Within HSE06, Mg$_2$ZnO$_3$ (space group Immm, #71) is found to have a mean atomic volume of 10.6 Å^3/atom.
Within OFR2, Ca$_2$PtAu (space group Fm-3m, #225) is found to have a mean atomic volume of 21.6 Å^3/atom.